DFT results

Compound & Space group & Theory & Valence spin splitting [meV] & Valence spin splitting coefficient α [eV Å] & Conduction spin splitting [meV] & Conduction spin splitting coefficient α [eV Å] \\
\hline
tetragonal PbSeO$_{4}$ & I4$_{1}$/a, No. 88 & r2SCAN + spin-orbit coupling & 0.00 & 0.00 & 0.00 & 0.00 \\
orthorhombic TaLu$_{3}$O$_{7}$ & Cmcm, No. 63 & r2SCAN + spin-orbit coupling & 0.00 & 0.00 & 0.00 & 0.00 \\